Simulation summary

Calculations on intermetallic TiNi$_{3}$Zn$_{2}$ (10$\bar{1}$0) (P$\bar{3}$m1) (10.6 Å slab) with HISS yield a calculated band gap of 0.0 eV.

Calculations on hafnium titanium tin germanide (Hf$_{5}$TiSn$_{2}$Ge) (Amm2) with DFT (LDA) yield a near-Fermi-level density of states (DOS, window half-width ≈ 0.4 eV) of 0.552 states/eV per atom.

With DFT (LDA), we obtain for Mg$_{2}$Cd$_{2}$S$_{3}$Te (11$\bar{2}$0) (P3m1) (8.4 Å slab) (remark: doubtful: it includes the strain energy of another functional's geometry) a surface energy of 0.5 J m-2.

With DFT-r2SCAN, we obtain for ordered Rb$_{0.5}$K$_{2.5}$As (P3m1) a lattice constant a of 5.816 Å and a unit-cell parameter c of 10.40 Å.

With DFT-PBEsol, we obtain for the (110) facet of nickel aluminum germanide (NiAlGe) (F$\bar{4}$3m) (7.9 Å slab) a work function of 4.8 eV.

Calculations on intermetallic MgPd$_{2}$Cu (110) (Fm$\bar{3}$m) (8.6 Å slab) with r2SCAN+SOC yield a near-Fermi-level density of states (DOS, window half-width ≈ 0.2 eV) of 0.238 states/eV per atom.

With DFT-PBEsol, we obtain for a neutral F interstitial in H2PbAlO2F3 (P-1) (36-atom cell, from the pure elements) a formation energy of 0.0 eV.

Calculations on intermetallic Ti$_{3}$Pd$_{4}$In$_{2}$ (P$\bar{3}$m1) with PBEsol+SOC yield a calculated band gap of 0.0 eV.

With DFT-r2SCAN, we obtain for ordered Ba$_{0.25}$Ca$_{0.75}$Pd$_{2}$ (P3m1) a lattice constant a of 5.480 Å and a unit-cell parameter c of 9.030 Å.

With DFT-HSE06, we obtain for the (001) facet of titanium iridium germanide (Ti$_{2}$IrGe$_{2}$) (C2/m) (8.4 Å slab) a calculated band gap of 0.0 eV.

With DFT-PBEsol, we obtain for intermetallic TiCoAl$_{5}$ (P4/mmm) a near-Fermi-level density of states (DOS, window half-width ≈ 0.4 eV) of 0.430 states/eV per atom.

Calculations on the neutral V$_{\mathrm{Ca}}$ defect in calcium molybdate (I4$_{1}$/amd) (48-atom simulation cell) with DFT-r2SCAN yield a net spin magnetization integrated over the cell of 2 Bohr magnetons and a maximum spin magnetic moment on a single atom of 0.300 Bohr magnetons.